Calculated properties

Task: estimate the r²SCAN shifted to the HSE06 gap result for La2P4O13 (C2221).
Answer: refractive index at long wavelengths 1.58, electronic permittivity 2.51, refractive index at 589 nm 1.59, birefringence at long wavelengths 0.027, birefringence at 589 nm 0.028 and Abbe number 73

Q: What does r²SCAN shifted to the HSE06 gap give for α-Mo₃Bi₂O₁₂?
A: The refractive index at long wavelengths is 2.30, the electronic permittivity is 5.30, the refractive index at 589 nm is 2.40, the birefringence at long wavelengths is 0.115, the birefringence at 589 nm is 0.145 and the Abbe number is 17.